Computed values

When rhombohedral Li3AgIn4Se4S4 (R3m) is calculated with r2SCAN+rVV10, the net magnetic moment μ is 0.0 μ_B/atom. When tetragonal Cu2MgO4 (I41/amd) is calculated with Boltzmann equation in r2SCAN+U, the off-diagonal share of the phonon thermal conductivity at 300 K in an r2SCAN+U BTE calculation is 2.97 %, the ratio of maximum to minimum directional lattice thermal conductivity at 300 K from the Boltzmann transport equation with r2SCAN+U is 5.69, the lowest directional κ_L at 300 K (r2SCAN+U, phonon BTE) is 6.01 W/m·K, the mean relative phonon linewidth at 300 K (BTE, r2SCAN+U) is 0.97 % and the orientation-averaged phonon thermal conductivity at T = 300 K from r²SCAN+U Boltzmann transport calculations is 24.82 W/m·K.